DFT results

## α-cristobalite SiO2(101) with 4.9 single silanols per nm², etch step (*O)SiF3 + HCOOH(g) → *OH + SiF3(OCHO)(g) (HCOOH breaking the last Si-O back bond; once the site has reacted with 2 HF), 1.63 nm² cell
r²SCAN+rVV10 results
remark: the saddle covers only a later part of the step; the saddle may be that of another motion
Si-O distance at the transition state (a bond that the reaction forms): 1.66 Å
O-H distance at the transition state (a bond that the reaction forms): 0.98 Å
oxygen–hydrogen separation in the transition state for the bond that breaks: 1.74 Å
silicon–oxygen separation in the transition state for the bond that breaks: 2.86 Å